Computed values

Compound  Case  Functional  Remark  Log10 of the equilibrium fractional coverage by the intact molecule, ignoring reactions (250 °C)
bare amorphous HfO2  bis(ethylcyclopentadienyl)ruthenium adsorbed on a full inhibitor layer of (dimethylamino)trimethylsilane (bound by SiMe3(NMe2) → SiC3H9* + C2H6N*; 0.8 per nm²), 1.19 nm² cell, gas at 10 Pa  transition-state theory on HSE06-D3(BJ)//r²SCAN+rVV10  not checked against measurements; one patch of a glass that a learned potential made; with estimated vibrations  -2.2
OH-terminated amorphous SiO2 (4.1 OH nm⁻²)  H2 adsorbed on a full inhibitor layer of butyl(dimethylamino)dimethylsilane (bound by SiMe2(nBu)(NMe2) + H* → SiC6H15* + C2H7N; 2.1 per nm²), A = 1.45 nm², P = 10 Pa  transition-state theory on r²SCAN+rVV10  this method missed its lab check on layers' densities and losses; one patch of a glass that a learned potential made; the slab has a lower form  -9.5
clean (100) surface of TiN  dicarbonyl(cyclopentadienyl)(ethyl)ruthenium adsorbed, A = 1.16 nm², P = 10 Pa  transition-state theory on rev-vdW-DF2//r²SCAN+rVV10  not checked against measurements  -3.3
W(110) (clean surface)  tetrakis(dimethylamido)hafnium adsorbed on a full inhibitor layer of aniline (bound by aniline → C6H6N* + ½ H2; 2.7 per nm²), less one molecule per cell,, A = 1.48 nm², P = 10 Pa  transition-state theory on rev-vdW-DF2//r²SCAN+rVV10  not checked against measurements; with estimated vibrations  -7.7
Cu(100) (clean surface)  tricarbonyl(trimethylenemethane)ruthenium adsorbed on a full inhibitor layer of (dimethylamino)trimethylsilane (bound by SiMe3(NMe2) → SiC5H14N* + ½ H2; 2.0 per nm²), less one molecule per cell,, A = 1.01 nm², P = 10 Pa  transition-state theory on r²SCAN+rVV10  not checked against measurements; with estimated vibrations  0.0